Q: What does LDA give for a sheet of Hf3TiS8 [P-3m1] (3 layers)?
A: The VBM depth below vacuum is 6.33 eV.

Task: estimate the PBE result for manganese on a lattice site (Mn_{Ir}) in hcp Ir (4.17% Mn substitution).
Answer: DOS within ~0.4 eV of EF 1.216 states/eV per atom, spin polarisation in the vicinity of the Fermi level 5.07 %, total magnetic moment per cell 2.383 Bohr magnetons and highest spin moment of any atom 2.907 Bohr magnetons

Task: estimate the PBEsol result for Ba2Mg4PbSb3 [P-4m2, #115].
Answer: calculated VBM–CBM gap 0.00 eV

Q: What does HSE06@PBE give for phosphorus replacing antimony (P_{Sb}) in cubic AlSb (on 1 of 16 sublattice sites)?
A: The calculated largest Eg near the Fermi energy is 1.736 eV and the calculated energy separation between the highest filled and lowest empty states is 1.736 eV.
Experiment gives undoped AlSb (cubic, F-43m) a band gap of 1.62 eV (298 K).